Simulation summary

Crystal; Case; Method; Remark; Log10 of the equilibrium fractional coverage by the intact molecule, ignoring reactions (250 °C)
amorphous SiO2 with 4.1×10¹⁴ OH/cm²; "bis(ethylcyclopentadienyl)ruthenium adsorbed on a full inhibitor layer of benzotriazole (bound by benzotriazole + OH* → C6H4N3* + H2O; 2.1 per nm²), A = 1.45 nm², P = 10 Pa"; transition-state theory on rev-vdW-DF2//r2SCAN+rVV10; "not checked against measurements; one patch of a glass that a learned potential made; the slab has a lower form; with estimated vibrations"; -6.0